crystal	symmetry	case	method	remark	result
O vacancy near the interface between monoclinic ZrO2(001) and amorphous SiO2, ZrO2 on top	-	mixed Si/Zr coordination (1 Si, 1 Zr), 0.6 Å inside a-SiO2 from interface 2	HISS	one site in one model; a metastable level in HSE06; not converged with the cell's size; the same calculation in HSE06 missed its lab check	trap level Et(+2/+1) above EV of monoclinic ZrO2 4.79 eV
AlN	-	interstitial aluminum, charge -1, C1 symmetry, atom: the defect's Al, with 2 N and 5 Al as neighbours	PBEsol at r2SCAN's lattice	the structure may be metastable in r2SCAN; the structure changed as it relaxed	Einstein wavenumber ν̃_E in the stiffest direction with the remaining atoms held fixed 566 cm-1
otherwise H-terminated 3C-SiC(001)-(2×1) surface	-	reaction C2H2(g) → C2H2* (addition to dangling bonds; one C atom bonds to the bare site) at a bare Si atom, neighbouring Si atom carrying H, lateral cell area 1.52 nm²	transition-state theory on HSE06-D3(BJ)//r2SCAN+rVV10	r2SCAN+rVV10 missed its lab check on barriers	log10 of the reaction rate per free site in s⁻¹ from the gas at 1 Torr and 1100 °C 4.3; log10 of the reaction rate per free site in s⁻¹ from the gas at 1 Torr and 1350 °C 4.3; log10 of the reaction rate per free site in s⁻¹ from the gas at 1 Torr and 1600 °C 4.3
wurtzite CdSe (P6₃mc) with an I-for-Se substitution of 6.25%, 1.1×10²¹ per cm³	-	non-SOC calculation, ordered array of charge-neutral dopants, undoped r2SCAN+rVV10 cell parameters	HSE06 on r2SCAN geometries	this method missed its lab check	band-filling shift of the absorption edge for as many electrons in the rigid bands of the dopant-free host 1.606 eV; optical mass m_opt of the unperturbed host bands filled to the same electron concentration 0.443 m0; unscreened plasma energy Ep for an equal density of conduction electrons in the frozen band structure of the undoped crystal 1.85 eV
gas-phase abstraction Rh(Me-amd)(CO)2 + O → Rh(CH3NC(CH3)NCH2)(CO)2 + OH	-	Me-amd: N,N'-dimethylacetamidinate	ωB97X-D3(BJ)	-	length of the reacting C–H bond in the first reactant 1.10 Å; first-reactant Mayer bond order for the C–H bond that undergoes reaction 0.96; Hirshfeld stockholder charge of the first reactant's rhodium atom 0.22 e; Hirshfeld (stockholder) charge on the carbon atom at the site of reaction in the first reactant -0.07 e
AlMo3	Pm-3n	ruthenium diffusing by the vacancy mechanism, at a Mo lattice site with a paired Mo vacancy, rich limits bounded by the pure elements or by spontaneously forming vacancies, no competing compounds included	r²SCAN	this method missed its lab check; an upper bound; diffusion in real samples may be far faster	Q with thermal equilibrium vacancies (Mo-rich limit) 6.41 eV; Q with thermal equilibrium vacancies (Al-rich limit) 6.07 eV
monoclinic HfO2	P21/c	Sc on Hf's site next to interstitial Cu, charge -2, atom: O with 1 Cu at 2.00 Å, 2 Hf at 2.11 to 2.12 Å, 1 Sc at 2.12 Å and 1 O at 2.55 Å, 2.0 Å from the defect	r²SCAN	-	QTAIM atomic charge of O in the ground state -1.27 e; Bader charge difference Δq of O (defective minus pristine crystal) 0.03 e
gaseous NiOCl2	-	-	PW6B95-D3(BJ)//ωB97X-D3(BJ)	-	energy of the triplet relative to the quintet 18.2 kJ/mol
a-In-Ga-O (cation ratio In:Ga = 3:1)	-	O atom (bonded to 4 In; 3.79 Å from the defect) at an O vacancy (charge +2; the missing O was bonded to 3 In; nearest metals In at 2.4 Å, In at 2.6 Å, In at 2.8 Å, In at 2.8 Å and Ga at 2.9 Å)	r²SCAN	not checked against measurements; a learned potential made the glass; without the cell's charged background, about 0.2 eV higher per unit of positive charge; with the core hole its sign may differ	O 1s XPS binding energy shift (initial-state approximation) referenced to the mean of all O sites in the defect-free film -0.49 eV; defect-induced initial-state shift in the O 1s binding energy of the same atom 0.06 eV
initially bare NiSi(010), in the setting Pnma, whose b is the shortest axis, after adsorbing 10.6 O per nm²	-	1.13 nm² cell	r2SCAN+rVV10	a rebuilt layer, which a real surface needn't reach; the starting surface has a lower form	total number of ruptured back bonds in the cell 35
H at an interstitial site in amorphous In-Si oxide (In:Si = 5:1 at. ratio)	-	155-atom model no. 5	r2SCAN + transition-state theory	a learned potential made the glass; not checked against measurements	D(H⁺)/D(D⁺) at 100 °C 4.2; D(H⁺)/D(D⁺) at 200 °C 2.8; D(H⁺)/D(D⁺) at 300 °C 2.2; D(H⁺)/D(D⁺) at 400 °C 1.9
Ge	-	indium–vacancy pair, at the measured lattice, charge 0, spin 1/2, about C2h symmetry, nucleus: Ge with 4 Ge at 2.45 to 2.46 Å, 8.22 Å from the atom with the most spin, mean of 2 alike	HSE	probably depends on the cell's size; sensitive to the k-mesh; the isotropic part lacks core polarization	isotropic component of the germanium-73 hyperfine tensor -6.66 MHz; b(⁷³Ge) (hyperfine tensor with A∥ = a + 2b) -0.19 MHz
Al0.25Ga0.75N capped with Si3N4 on its polar surfaces	-	N atom (bonded to 3 Si at 1.70 to 1.86 Å; 1.9 Å from the defect's centre; 3.6 Å into the amorphous Si3N4 from the interface at the N face (000-1) of Al0.25Ga0.75N) at a Si dangling bond (backed by three N) (charge -1; 5.2 Å into the amorphous Si3N4 from the interface at the N face (000-1) of Al0.25Ga0.75N) in a stack	HSE06 ΔSCF	atoms' shifts narrowly missed their lab check; one small model of the interface; includes this model's interface dipole	N 1s XPS peak shift towards higher binding energy from the mean peak position inside defect-free Al0.25Ga0.75N -1.32 eV
reaction Zr(CH3)2Cp2* → Zr(CH3)Cp2* + CH3* on Si-terminated ZrSi2(021) (axes c < a < b)	-	-	harmonic transition-state theory on RPBE//rev-vdW-DF2	the saddle is mainly another motion than the bond's breaking	log10 of the forward rate coefficient in s⁻¹ at 200 °C 6.4; log10 of the forward rate coefficient in s⁻¹ at 300 °C 7.5; log10 of the forward rate coefficient in s⁻¹ at 400 °C 8.3; log10 kb (s⁻¹ per site, unit coverages) at 300 °C 3.2; reactive sticking coefficient at 300 °C (log10) -12.4
amorphous multicomponent oxide with In, Ga and Zn cations in a mole ratio of 1:3:6	-	O atom (of those within 4 Å) whose 1s level changes most at an O vacancy (charge 0)	r2SCAN with a full core hole	such values missed their lab check; a learned potential made the glass; some sites may ionize in a larger cell; some sites include a lasting rearrangement of the glass	O K-edge onset shift relative to the same atom without the defect, averaged over the 9 sites bonded to 1 Ga and 3 Zn -0.33 eV; average defect-induced shift in the absorption onset of the O K edge, same atom with and without the defect, for the 5 absorbing sites bonded to 1 In, 1 Ga and 2 Zn -0.22 eV; O K-edge onset shift relative to the same atom without the defect, averaged over the 3 sites bonded to 1 In and 3 Zn -0.34 eV; defect-induced shift of the O K-edge XANES centroid for the same atom (mean of 33 sites) -0.05 eV; O K-edge absorption centroid shift relative to the same atom without the defect, minimum over 33 sites -0.38 eV; shift in the center of gravity of the O K-edge absorption spectrum relative to the same atom in the defect-free structure, highest value among 33 sites 0.25 eV
a-Hf2Si2O5N2	-	reaction Hf-N + H2 → Hf-H + H-N of one molecule with one Hf-N bond, local geometry of one 2.01 Å bond selected for an energetically low transition state: target Hf linked to 3 O and 2 N, outgoing N to 4 Hf with back bonds at 96°, 103° and 151° to the reacting bond	rev-vdW-DF2 on r2SCAN+rVV10 geometries	barely checked against measurements; a learned potential made the glass; probably about 0.2 eV too low, to judge by coupled cluster on molecules; the search is unsure in glasses with a metal; the attacked bond doesn't fully break	barrier height ΔE‡ relative to the infinitely separated molecule and glass 0.57 eV; ETS − E(lowest state of the molecule beside the bond) 0.43 eV
A-type La2O3	-	substitutional hafnium on the lanthanum site complexed with interstitial oxygen, lowest-energy configuration for each charge state	HSEsol	the supercell may bias an open shell's anisotropy; not checked against measurements	lowest principal value of the force dipole tensor at defect charge q = +2, Fermi level at the top of the valence band (positive when it dilates the crystal) -1.2 eV; median eigenvalue of Pij for q = +2 and EF = Ev (positive = lattice expansion) 4.0 eV; largest principal elastic dipole component, q = +2, Fermi level referenced to and set at the VBM (positive sign for lattice dilation) 10.5 eV
H at an interstitial site in amorphous In-Ga-Sn oxide (In:Ga:Sn = 1:1:1 at. ratio)	-	EF at the CBM, referenced to ½H2	r²SCAN	a learned potential made the glass; not checked against measurements	site-to-site variation (standard deviation) of ΔHf for the defect with charge +1 0.23 eV; intersite standard deviation of the energy of formation at charge -1 (hydride centres only at charge -1) 0.34 eV
HCl-assisted oxidation by H2O2 in water of the Ge-Si bond in a Ge(SiH3)3-SiH3 cluster representing SiGe	-	1 mol dm⁻³ preassociated etchant, 3 further water molecules treated explicitly, oxidation in one elementary step	ωB97M-V/C-PCM//B3LYP-D4	this method missed its lab check; the change with temperature is unreliable; ωB97M-V's barriers for Ge and SiGe are far above those from measured etch rates	log10 of the reaction rate per bond in 1/s from the Eyring equation at 80 °C with the preassociated etchant complex at 1 M -9.2
a-InGaZnO4 cooled at a rate of 270 × 10¹² K/s	-	H atom (neighbours Ga at 1.68 Å (which has 4 O), Zn at 1.79 Å (4 O); nearest O at 2.38 and 2.46 Å) at an O vacancy with one H 2.3 Å away (charge -1; as H on metal; the missing O was bonded to 2 In and 2 Zn; the metals nearest to the vacant site are Zn at 1.6 Å, In at 1.8 Å, Zn at 1.9 Å, In at 2.3 Å and Ga at 3.4 Å)	LAK on r2SCAN geometries	such values missed their lab check, which had only other elements; a learned potential made the glass; it may ionize in a larger cell; metals trap two of the electrons, and in HSE06 such forms are almost never as stable as charge +1	C_Q(²H) 0.071 MHz; asymmetry parameter of the nuclear quadrupole interaction 0.08
reaction Sc(CH3C(O)CHC(CH2)O)(acac)2* → Sc(acac)2* + CH3C(O)CHC(CH2)O* on Sc/Si-terminated ScSi(010) (axes c < a < b)	-	acac: acetylacetonate	RPBE//rev-vdW-DF2	this method puts whole depositions too far uphill	reaction energy with each species adsorbed separately -1.01 eV
adsorbed atomic H on (211)-oriented rhodium precovered with 2.2 × 10¹⁴ EtCp ligands/cm²	-	periodic surface cell of 1.78 square nanometres	rev-vdW-DF2	the search may have missed a lower arrangement of the layer	net adsorbate charge (Bader partitioning of the electron density) -0.14 e; adsorbate-induced work function change -0.01 eV; wavenumber of the stiffest harmonic adsorbate mode 1280 cm-1
reaction ScCp2Cl* → ScCpCl* + (Cp)* on Al/Sc-terminated Al3Sc(111) precovered with 6.9 CH3 per nm²	-	periodic surface cell of 2.03 square nanometres	rev-vdW-DF2	this method missed its lab check on clean surfaces' barriers; the barrier may be far too high, as the path may not begin at the reactant's lowest pose; DFT didn't follow the whole path	transition-state energy relative to the adsorbed reactant 1.78 eV; transition-state level on the energy profile, with the gas-phase reactant as zero 1.00 eV
intermediate of the gas-phase protolysis HfI4 + (CH3)2NNH2 → Hf(CH3N(CH3)NH)I3 + HI	-	total spin 0, its only reacting bonds being the reactant-side H-N and the product-side Hf-N	ωB97X-D3(BJ)	-	molar entropy at 298 K and 1 bar referenced to the isolated reactants -162.1 J/(mol K); net charge of the first reactant fragment from Hirshfeld population analysis -0.42 e
reaction dmap* → CH3N(CH3)CH2C(CH3)O* + H* on Al/Ni-terminated NiAl(110) precovered with 6.4 O per nm²	-	0.94 nm² cell, dmap: 1-dimethylamino-2-propoxide	r2SCAN+rVV10//rev-vdW-DF2	not checked against measurements; the surface itself rearranges; the layer rearranges into a higher form than its reference, and a lower one may exist; the search may have missed a lower arrangement of the layer	reaction energy with each species adsorbed separately 0.77 eV
gaseous Al(O2CH)2	-	name: bis(formato)aluminium	binary-encounter-Bethe (BEB) theory on G0W0 levels//ωB97X-D3(BJ)	not checked against measurements	Maxwellian EII rate coefficient at kT_e = 2 eV 3.9e-16 m³/s; Maxwellian EII rate coefficient at kT_e = 3 eV 2.5e-15 m³/s; Maxwellian EII rate coefficient at kT_e = 5 eV 1.5e-14 m³/s; Maxwellian EII rate coefficient at kT_e = 10 eV 7.7e-14 m³/s
bixbyite In2O3	-	substitutional magnesium on the indium site complexed with substitutional tungsten on the indium site, charge +2, on the In site with 6 O at 2.18 Å and the In site with 6 O at 2.13 to 2.23 Å, atom: W with 6 O at 1.85 to 2.11 Å, part of the defect	HSE06 ΔSCF on r2SCAN geometries	such values missed their lab check, which had only other elements	ΔEB(W 4f) relative to W_In (q = +3) -0.41 eV
Hf0.5Zr0.5O2/SiO2 gate stack on Si(001)	-	Zr atom (bonded to 6 O at 1.98 to 2.30 Å; 2.4 Å from the defect's centre; 3.2 Å into the amorphous Hf0.5Zr0.5O2 from the SiO2/Hf0.5Zr0.5O2 interface nearest the channel's lower face) at an O vacancy (charge +2; 0.9 Å into the amorphous Hf0.5Zr0.5O2 from the SiO2/Hf0.5Zr0.5O2 interface nearest the channel's lower face) in a stack	PBEsol ΔSCF on HSE06 geometries	atoms' shifts narrowly missed their lab check; one small model of the interface; includes a wider rearrangement of the stack; atoms move off their sites; without the defect, a final state kept from drawing electrons into an empty level; a final state kept from drawing electrons into an empty level	Zr 3d chemical shift relative to the same atom in the absence of the defect -0.07 eV; initial-state part of the defect-induced Zr 3d BE shift (same atom, with vs. without the defect) -0.07 eV; final-state term of ΔEB(Zr 3d) relative to the same atom in the defect-free model 0.00 eV
a-In-Zn-O (cation ratio In:Zn = 1:3)	-	In atom (bonded to 5 O; to 6 O without the defect; 2.55 Å from the defect) at an O vacancy (charge +2; the missing O was bonded to 1 In and 3 Zn; nearest metals Zn at 2.1 Å, Zn at 2.1 Å, In at 2.5 Å, Zn at 2.8 Å and In at 3.3 Å)	r²SCAN	not checked against measurements; a learned potential made the glass; without the cell's charged background, about 0.2 eV higher per unit of positive charge; with the core hole its sign may differ	In 1s XPS binding energy shift (initial-state approximation) referenced to the mean of all In sites in the defect-free film 0.57 eV; defect-induced initial-state shift in the In 1s binding energy of the same atom 0.36 eV
ordered Hf0.5Zr0.5O2	Pc	substitutional lanthanum on the zirconium site complexed with a hydrogen interstitial, polar orthorhombic phase, Hf and Zr in alternate (001) planes, charge -1, spin 1/2, about C1 symmetry, nucleus: Zr with 7 O at 2.12 to 2.38 Å and 1 H at 2.43 Å, with the most spin	HSE	this charge is never the stable one	Voronoi atomic spin population ρ 0.446 electrons; integrated s spin density inside the atomic PAW sphere 0.037 electrons; site-projected net spin of p character (PAW sphere) -0.001 electrons; d-orbital spin population in the atom's PAW sphere 0.340 electrons; f-electron spin density integrated over the atomic PAW sphere 0.001 electrons
Sc/F co-doped BaTiO3 perovskite (1 Sc replacing Ti and 1 F replacing O per 8 f.u.)	-	zero-stress geometry with Cm symmetry, lowest-energy atomic arrangement found, axes chosen so that apc ≤ bpc ≤ cpc	GGA-PBEsol	not checked against measurements; includes local shifts around the defects	mean Ti polar displacement ⟨ua⟩ 0.081 Å; mean polar displacement Δ_Ti along b 0.081 Å; average polar shift of Ti in the c direction 0.148 Å
a bilayer of GaSe-type GaInS2 (S-Ga-In-S from the bottom) in AbbA CaaC stacking	-	sites lettered from the bottom, anions in capitals	DFT-LDA	not checked against measurements	VB edge position relative to E_vac on the upper side -6.520 eV; CBM energy referenced to the top-surface vacuum level -5.052 eV